Calculated properties

compound	symmetry	case	functional	distance from Cr to its farthest first-shell neighbor [angstrom]	out-of-plane strain normal to (001) [%]
MoCrSb4	P2/m	-1.5% equibiaxial strain in (001)	DFT (PBEsol)	2.689	1.066